{"formula": "CrO2", "sg": "Pnma", "experimental value": "CrO2 (P42/mnm): saturation moment per atom 0.677 μB", "xc": "r²SCAN", "net magnetic moment μ [μB per atom]": 0.67}
{"formula": "trigonal K2Ba2Pt", "sg": "P-3m1, trigonal", "xc": "r2SCAN+rVV10", "net magnetic moment μ [μB per atom]": 0.00}
{"formula": "orthorhombic BiAlS3", "sg": "Ama2, orthorhombic", "xc": "HSE06+D3", "net magnetic moment μ [μB per atom]": 0.00}
{"formula": "orthorhombic Pr2Pt3", "sg": "Cmce, orthorhombic", "xc": "r²SCAN", "remark": "4f moments left out", "net magnetic moment μ [μB per atom]": 0.00}